| Formula | System | Theory | Remark | Result |
|---|---|---|---|---|
| missing O atom near the interface of amorphous HfO2 with amorphous InGaZnO4 | 0.8 Å from interface 1 in a-HfO2, coordinated by 1 Ga, 2 Hf and 1 Zn | HSE | one site in one model; one charge is only metastable; includes a wider rearrangement of the stack; not converged with the cell's size; this method missed its lab check; includes rebonding | vertical level above valence band of amorphous InGaZnO4 (charge 0 to +1) 1.37 eV; relaxation energy after the vertical transition (charge 0 to +1) 1.89 eV; mass-weighted displacement ΔQ between the charge states (+1/0) 23.1 amu^½ Å |
| vacant O site near the boundary between non-crystalline SiO2 and non-crystalline InGaZnO4 (model 2) | 0.4 Å from interface 1 in a-SiO2, coordinated by 2 In and 1 Si | HSE | one site in one model; a metastable level; includes a wider rearrangement of the stack; this method missed its lab check; includes rebonding | vertical level above valence band of amorphous InGaZnO4 (charge +1 to 0) 2.98 eV; relaxation energy after the vertical transition (charge +1 to 0) 1.59 eV; vertical level above valence band of amorphous InGaZnO4 (charge 0 to +1) 0.12 eV; relaxation energy after the vertical transition (charge 0 to +1) 1.26 eV; mass-weighted displacement ΔQ between the charge states (+1/0) 9.2 amu^½ Å |